{"formula": "Si(100)-(2×1):H surface (initially one H per dimer atom) with HCl added at a coverage of 5.1 nm⁻²", "case": "recoil ejection of SiH3 from the surface, single trajectory, recoil energy 4.047 eV, whole SiH3 group kicked along the outward surface normal, 1 Si–Si bond to the surface, group's Si atom 2.39 Å below the topmost atom, 1.18 nm² cell, 0 K", "xc": "r²SCAN molecular dynamics", "gain in potential energy (at 195.81 fs) [eV]": 3.19, "gain in potential energy (at 241.3 fs) [eV]": 3.39, "gain in potential energy (at 280.9 fs) [eV]": 3.22}
{"formula": "reconstructed, unterminated monoclinic HfO2 (001)", "case": "one impact of a neutral 25 eV Ar atom, θ = 0°, aim point 0.1 Å from the topmost Hf atom, impact parameters 1.72 Å to O at the top and 0.10 Å to Hf at 0.9 Å below the top, T = 0 K, depth positive below the host's topmost atom and negative above", "xc": "r²SCAN molecular dynamics", "remark": "one trajectory, not a mean", "gain in potential energy (at 39.9 fs) [eV]": 3.00, "gain in potential energy (at 48.6 fs) [eV]": 3.77, "gain in potential energy (at 57.1 fs) [eV]": 5.88, "gain in potential energy (at 65.6 fs) [eV]": 7.13, "gain in potential energy (at 107.8 fs) [eV]": 7.72, "gain in potential energy (at 275.8 fs) [eV]": 5.10}